Q: What does PBEsol on r2SCAN+rVV10 geometries give for SrZrO3 (perovskite, 8 f.u. cell, 1 Na in place of Sr, 1 F in place of O) (min-energy config. found, stress = 0, SG Pm, axes apc ≤ bpc ≤ cpc) (remark: not checked against measurements)?
A: The mean Z*aa(Sr) is 2.46 e, the average Born effective charge of Sr along the b axis is 2.49 e, the mean cc component of the Born effective charge tensor of Sr is 2.46 e, the mean Z*aa(Na) is 1.13 e, the average Born effective charge of Na along the b axis is 1.22 e and the mean cc component of the Born effective charge tensor of Na is 1.21 e.